DFT results

## HfO2 in Pca21, Y on Hf's site next to Zr on Hf's site, charge 0, spin 1/2, about C1 symmetry, nucleus: Hf with 7 O at 2.08 to 2.21 Å, 2.13 Å from the atom with the most spin
r²SCAN on HSE06 geometries results
remark: the electron may be partly the host's own
spin density integrated over the atom's Voronoi cell: -0.009 electrons